r2SCAN on r2SCAN+rVV10 geometries predicts that a C atom (bonded to 2 H, C and I) of intact adsorbed EtI on hydroxylated monoclinic ZrO₂(1̄11) surface (4.5 bridging OH/nm²) (surface concentration Γ = 0.75 nm⁻²) has a ground-state Bader charge of C of -0.15 e, an atoms-in-molecules (AIM) charge on C with the core vacancy present and its charge counted of -1.08 e and a ΔN_Bader of the adsorbate (core-hole state minus ground state, overestimates charge transfer) of 0.17.
r2SCAN on r2SCAN+rVV10 geometries predicts that a C atom (in C4H10O2Sb; bonded to 2 H, O and C; one of 2 alike) of the adsorbed product of the step O-H* + Sb(OEt)3 → O-Sb(OEt)2* + EtOH on hydroxylated α-Al2O3(0001), with 15.3 bridging OH per nm² (coverage 0.73 per nm²) (remark: the product may have lower forms) has a ground-state Bader charge of C of 0.51 e and an initial-state ΔBE(C 1s) range across like atoms (max − min) of 0.29 eV.
r²SCAN gives Be on Si's site next to Ga on Si's site in 4H-SiC (space group P63mc) (4H polytype, charge -1, on the Si site with 4 C at 1.89 to 1.90 Å) (remark: the ground state's spin is unsure) a Bader charge on a single C atom at 1.3 Å from the defect centre of -2.28 e, a mean Bader charge on the 2 C atoms in the lower-valued of 2 groups at 2.4 Å from the defect centre of -2.78 e, a 2-atom average QTAIM charge for the higher-valued of 2 kinds of C site 2.4 Å from the defect centre of -2.53 e, a mean Bader charge on 2 Si atoms at 2.6 Å from the defect centre of 2.77 e, a Bader charge on a single Si atom at 2.8 Å from the defect centre of 2.78 e and a Bader charge on a single Si atom at 3.3 Å from the defect centre of 2.78 e.
r2SCAN on r2SCAN+rVV10 geometries predicts that a C atom (in C9H24N3O3Zr; bonded to H, N, C and O) of the adsorbed product of the step O-Zr(NEtMe)3* + O3 → O-Zr(NEtMe)2(NMeCHMe-OOOH)* (earlier: Zr(NEtMe)4 binds at O-H and loses NEtMe as HNEtMe) on α-cristobalite SiO₂(101) with 4.9 Q³ silanols/nm² (surface concentration Γ = 0.61 nm⁻²) (remark: the product may have lower forms) has a ground-state Bader charge of C of 0.74 e, an atoms-in-molecules (AIM) charge on C with the core vacancy present and its charge counted of -0.37 e and a ΔN_Bader of the adsorbate (core-hole state minus ground state, overestimates charge transfer) of 0.08.
r2SCAN on r2SCAN+rVV10 geometries predicts that a C atom (bonded to H, O and 2 C; one of 4 alike) of intact adsorbed Ti(OiPr)4 on bare cubic TaN(100), distorted (coverage 0.65 per nm²) (remark: the thin slab distorts; the surface is metastable, as it has a lower form) has a ground-state Bader charge of C of 0.59 e and an initial-state ΔBE(C 1s) range across like atoms (max − min) of 0.10 eV.
r2SCAN on r2SCAN+rVV10 geometries gives a C atom (in C6H19AlN3; bonded to 3 H and N; one of 6 alike) of reacted Al(NMe2)3 (turned into C6H19AlN3 (with H from the slab, on Hf and O)) on amorphous HfO₂ surface with OH at an areal density of 6.7 nm⁻² (surface concentration Γ = 0.84 nm⁻²) (remark: one small patch, and a learned potential made the glass; other products may be lower) a ground-state Bader charge of C of 0.33 e, an atoms-in-molecules (AIM) charge on C with the core vacancy present and its charge counted of -0.79 e, a ΔN_Bader of the adsorbate (core-hole state minus ground state, overestimates charge transfer) of 0.11 and an initial-state ΔBE(C 1s) range across like atoms (max − min) of 0.84 eV.
r2SCAN on r2SCAN+rVV10 geometries gives a C atom (bonded to 3 H and C) of intact adsorbed EtSH on clean (110) surface of tantalum (surface concentration Γ = 0.81 nm⁻²) (remark: at best metastable, as a reacted form is lower) a ground-state Bader charge of C of 0.07 e.
r2SCAN on r2SCAN+rVV10 geometries predicts that a C atom (bonded to 3 H and C; one of 6 alike) of intact adsorbed SiH2(NHtBu)2 on O-precovered Ru(0001) (0.25 ML, hcp sites, 2×2) (surface concentration Γ = 0.57 nm⁻²) (remark: at best metastable, as a reacted form is lower) has a ground-state Bader charge of C of -0.03 e, an atoms-in-molecules (AIM) charge on C with the core vacancy present and its charge counted of -1.12 e, a ΔN_Bader of the adsorbate (core-hole state minus ground state, overestimates charge transfer) of 0.27 and an initial-state ΔBE(C 1s) range across like atoms (max − min) of 0.14 eV.
r2SCAN on r2SCAN+rVV10 geometries gives a C atom (bonded to H and 2 C, and to 3 W of the surface) of intact adsorbed tricarbonyl(1,3-cyclohexadiene)ruthenium on bare W(110) (coverage 0.88 per nm²) (remark: partly dissociated, with a bond stretched by over 18%) a ground-state Bader charge of C of -0.47 e, an atoms-in-molecules (AIM) charge on C with the core vacancy present and its charge counted of -1.19 e and a ΔN_Bader of the adsorbate (core-hole state minus ground state, overestimates charge transfer) of 0.81.
r2SCAN on r2SCAN+rVV10 geometries predicts that a C atom (in C7H12HfNO; bonded to H, 2 C and Hf; one of 5 alike) of the adsorbed product of the step O-Hf(C5H5)(NMe2)2* + H2O → O-Hf(C5H5)(NMe2)(OH)* + HNMe2 (earlier: HfCp(NMe2)3 binds at O-H and loses NMe2 as HNMe2) on amorphous Ta₂O₅ surface with OH at an areal density of 4.7 nm⁻² (surface concentration Γ = 0.79 nm⁻²) (remark: one small patch, and a learned potential made the glass; the surface is metastable, as it has a lower form; the product may have lower forms) has a ground-state Bader charge of C of -0.25 e, an atoms-in-molecules (AIM) charge on C with the core vacancy present and its charge counted of -1.27 e, a ΔN_Bader of the adsorbate (core-hole state minus ground state, overestimates charge transfer) of 0.15 and an initial-state ΔBE(C 1s) range across like atoms (max − min) of 0.12 eV.